Calculated properties

At the LAK on r2SCAN geometries level, an In atom (bonded to 5 O at 2.07 to 2.16 Å) in amorphous phase of In-Ga-Zn-O with 3:1:1 cation stoichiometry (no defects, quench #1) (remark: such values missed their lab check, which had only other elements; a learned potential made the glass) shows a ¹¹⁵In nuclear quadrupole coupling constant (C_Q) of 165 MHz. At the optB88-vdW//rev-vdW-DF2 level, SiBrI3(ads) on TaSi2(10-12) with Si termination (remark: the same calculation in rev-vdW-DF2 missed its lab check; some starts fell apart, so it may be short-lived) shows an E_ads (negative if bound) of -0.82 eV and an energy of formation from HBr(g), SiH4(g), HI(g) and H2(g) of -3.64 eV.